Calculated properties

HISS predicts that a V_O–S complex near the a-SiO₂/1L-MoS₂ interface (depth in a-SiO₂ = 1.8 Å, relative to interface 1) (remark: one site in one model; shallow levels aren't counted) has a lowest-energy charge state throughout the monolayer MoS₂ gap of 0.00 e.